Computed values

## GeMg2O6Ti (R3)
MACE-MPA-0 (machine-learned potential) results
ΔE_f: -2.7 eV atom⁻¹